Calculated properties

Calculations on gaseous BCl2 (name: boron dichloride) with r²SCAN-D4//ωB97X-D3(BJ) yield an IP_ad of 7.48 eV.

With PBEsol with spin–orbit coupling + Landauer transport, we obtain for the Σ13 (431)[-111] symmetric tilt grain boundary in CsCl-type IrAl (remark: the same calculation in r2SCAN missed its lab check on pure metals' clean boundaries) an AR of 10.3 fΩ m², a mean probability of electron backscattering at the interface of 76.1 % and a ballistic Landauer conductance per unit area of 0.07363 ×10¹⁵ S/m².

Calculations on the H-loss channel forming As(NH₂)⁻ in DEA to gaseous AsH(NH₂) with CCSD(T)//ωB97X-D3(BJ) (remark: not checked against measurements) yield a minimum energy thermochemically required for the reaction at 0 K of 2.16 eV.

With B2GP-PLYP-D3(BJ)//ωB97X-D3(BJ), we obtain for the gas-phase dissociative ionization e⁻ + SiH(OMe) → Si(OMe) + H⁺ + 2 e⁻ (remark: not checked against measurements) a minimum energy thermochemically required for the reaction at 0 K of 16.65 eV.

Calculations on CH₃ adsorbed on the α-cristobalite SiO₂ (101) surface with 2.4 OSiMe3 nm⁻² and 2.4 OH nm⁻² (associative (non-dissociative) adsorption at 0.61 nm⁻²) with r²SCAN+rVV10 (remark: distant slab atoms move, so it may depend on the cell's size; one of several forms of this termination; at best metastable, as a reacted form is lower in r2SCAN+rVV10) yield a surface preparation energy (distortion to the adsorption geometry) of 0.07 eV, an adsorbate deformation energy of 0.00 eV, an adsorbate-surface interaction energy relative to the deformed fragments of -0.32 eV, a non-local van der Waals contribution to the adsorption energy of -0.17 eV, a ZPE change on adsorption of 0.07 eV and a highest harmonic ν̃ of the adsorbate of 3290 1/cm.

With a collision-limit estimate on PBE0-D3(BJ) with Lindemann falloff, we obtain for the gas-phase reaction Al(C2H5)I2 → Al(C2H5)I + I (remark: not checked against measurements) a log k upper limit (base 10, k in s⁻¹) at 300 °C and 100 Pa N₂ of -13.0.

With HSE06, we obtain for Mo in an interstitial position (Moᵢ) in hexagonal GaN (ground-state structure at each charge state q) (remark: not checked against measurements) a change in charged-state formation energy at EF = VBM, q = +1, hydrostatic ΔV/V = -1.5% of 326 meV, a change in charged-state formation energy at EF = VBM, q = +1, hydrostatic ΔV/V = +1.5% of -316 meV, a change in defect formation energy at -2% biaxial strain in the (001) plane for charge state +1, with the Fermi level at the VBM of 820 meV, a change in defect formation energy at +2% biaxial strain in the (001) plane for charge state +1, with the Fermi level at the VBM of -734 meV, a change in defect formation energy at -1% strain under uniaxial stress along [100] for charge state +1, most favorable orientation, Fermi level at the VBM of 181 meV and a change in defect formation energy at +1% strain under uniaxial stress along [100] for charge state +1, most favorable orientation, Fermi level at the VBM of -113 meV.

Calculations on CH₃N(CH₂)CH₂CH₂N(CH₃)CH₃ on the Al/Ni-terminated (110) surface of NiAl with optB88-vdW//rev-vdW-DF2 (remark: the same calculation in rev-vdW-DF2 missed its lab check) yield a formation energy w.r.t. CH₄(g) + NH₃(g) + H₂(g) of 4.90 eV.

Calculations on interstitial H in amorphous In-Ga-Zn oxide (In:Ga:Zn = 4:1:1) (174-atom sample no. 3) with HSE06 (relaxed in HSE06) (remark: a learned potential made the glass; not checked against measurements; the RPA puts such levels lower in energy) yield an energy below the CB edge at which the formation energies of the most stable +1 site and the most stable -1 site cross (hydride only for charge -1) of -0.93 eV and an energy separation EC − ET for the +1/-1 transition between the lowest-energy sites of the two charge states of -0.77 eV.

Calculations on adsorbed layer of H atoms on Si-terminated C54-TiSi₂(111) (lateral cell area: 1.36 nm²) with rev-vdW-DF2 (remark: not checked against measurements; the surface itself rearranges; lies above a mixture of thinner and denser layers in rev-vdW-DF2) yield an E_f per adsorbate at 6.6 nm⁻² (average, referenced to H₂(g)) of -0.19 eV, an E_f per adsorbate at 8.8 nm⁻² (average, referenced to H₂(g)) of -0.16 eV and an E_f per adsorbate at 11.0 nm⁻² (average, referenced to H₂(g)) of -0.14 eV.

Calculations on gaseous MoOCl(OtBu)⁺ (doublet, cation of: (tert-butoxo)chlorooxomolybdenum) with ωB97X-D3(BJ) yield a stockholder (Hirshfeld) charge on Mo of 1.03 e, a charge from Hirshfeld population analysis on the lone O bound to the central Mo of -0.21 e, a stockholder (Hirshfeld) charge on Cl of -0.03 e, a Hirshfeld charge of the tert-butoxy group of 0.22 e, a Hirshfeld spin on Mo of 0.92 and a Hirshfeld atomic spin population of the lone oxygen atom on the central molybdenum of 0.01.

With ωB97X-D3(BJ), we obtain for the reactant complex of the gas-phase reaction Al(CH3CH(CH3)O)(CH3)2 + cyclo[CH2SiH2CH2SiH2] → Al(CH2SiH2CH2SiH2CH3)(CH3CH(CH3)O)(CH3) (singlet; second reactant: a molecular model of a carbosilane ring of two Si; surface modeled: a low-k organosilicate) a molar entropy at 298 K and 1 bar referenced to the isolated reactants of -189.4 J/(mol K), a d(Al–H) of the additional bond between the reactants of 1.98 Å, an Al-H Mayer bond order (extra bond between the reactants) of 0.18 and a total Hirshfeld charge of the reactant 1 fragment of -0.10 e.

With r²SCAN + T-matrix and Boltzmann transport, we obtain for Si in an interstitial position (Siᵢ) in w-AlN (direction-averaged, q = +2, n_def = 1e20 cm⁻³, carrier-phonon scattering not included) (remark: this method missed its lab check on dopants that give free carriers; the defect's scattering is probably a little low; rough, as a distortion around the defect is nearly unstable) a κL (300 K, massless defect, IFC perturbation only) of 121 W/m·K.

With HSE06 on r²SCAN geometries, we obtain for an extra Cu atom in amorphous TeO2 (charge +1, Fermi level at mid-gap, mean over cells' lowest sites) (remark: not checked against measurements; a learned potential made the glass) a solution energy relative to an isolated Cu atom of -2.84 eV.

With ωB97M-V without VV10//ωB97X-D3(BJ), we obtain for gaseous IrH(PF3) (name: hydrido(trifluorophosphine)iridium) a permanent dipole moment of 2.93 D.

With B3LYP-D4/C-PCM, we obtain for the first intermediate in the aqueous cleavage of the Si-O bond of Si(OSiH3)2(OH)-OSiH3 (a cluster model of SiO2) by H2O2 (keeping its O-O bond) (3 further explicit waters, etchant at 1 mol/L, associative path; at this point: adduct) a Si(central)–O(leaving) bond length of 1.722 Å.